First-principles data

An antimony atom occupying a tin lattice site in Cs₂SnHgBr₆ [Fm3̄m] (1/4 substitution) was studied in r2SCAN+D3(BJ) (remark: doubtful: the k-mesh, or the interpolation on it, may be too coarse), where its ΔE_sub equals 0.5 eV. Hf₄ZrS₂Se₈ [P3m1] was studied in HSE06+D3(BJ), where its theoretical max. energy gap near EF equals 0.782 eV and its theoretical occupied-unoccupied gap equals 0.782 eV.